Simulation summary

Crystal  Symmetry  Theory  Atomic volume [A^3/atom]
CoFePdNi  P2/m, #10  SevenNet-0 (machine-learned potential)  12.2
Mo2C  P-31m  r2SCAN  12.5